Computed values

compound & symmetry & method & remark & ΔE$_f$ [eV/atom] \\
\hline
rubidium copper hafnium telluride (Rb$_2$Cu$_2$HfTe$_4$) & C2/m & HSE06 & doubtful: it includes the strain energy of another functional's geometry & -0.9 \\
MnAl$_2$ intermetallic & P4/mmm & LDA & doubtful & -0.2 \\
ordered Cd$_{0.5}$Zn$_{0.5}$Te & Aem2 & PET-OMat-S (machine-learned potential) & - & -0.5 \\
Al$_5$N$_2$PAs$_2$ & R3m & r2SCAN & - & -0.7 \\